Calculated properties

Crystal & Space group & Theory & Remark & Bulk modulus B0 [GPa] \\
\hline
Ti3Zn2Al & P4/mmm, no. 123 & PET-OMat-S (machine-learned potential) & - & 104 \\
LiNiTe2 & R-3m, no. 166 & GGA-PBEsol & - & 44 \\
NaCaP & P-62m, no. 189 & GGA-PBEsol & - & 45 \\
Cr3FeAl4 & P4/mmm, no. 123 & PET-OMat-S (machine-learned potential) & not the ground state & 123 \\
SrAgZn2In & Imm2, no. 44 & MACE-MPA-0 (machine-learned potential) & - & 42 \\
Mg5HgO6 & P4/mmm & GGA-PBEsol & - & 142 \\
ZrSiC2 & P3m1, no. 156 & SOGGA11 & - & 168 \\
YCoC2 & Amm2, no. 38 & PET-OMAD-S (machine-learned potential) & - & 176 \\